Computed values

At the r²SCAN level, the asymmetric 43.2° grain boundary (5 -8 4)/(-10 -2 1) (Σ35) in fcc Cu shows an excess volume divided by interface area, δV of 0.28 angstrom.